Q: What does r2SCAN+rVV10 give for Se (selenium) (C2/m, no. 12) (remark: doubtful)?
A: The density of states within about 0.2 eV of the Fermi energy is 0.105 states/eV per atom.